Simulation summary

crystal  case  method  remark  Bader charge of O (ground state) [e]  range of the initial-state O 1s shifts over the like atoms (highest less lowest) [eV]
adsorbate-free Rh(111)  O atom (bonded to C; O-C 1.15 Å; one of 2 alike) of intact adsorbed dicobalt hexacarbonyl tert-butylacetylene, coverage 1.01 per nm²  r2SCAN on r2SCAN+rVV10 geometries  partly dissociated, with a bond stretched by over 18%; at best metastable, as a reacted form is lower  -1.12  0.30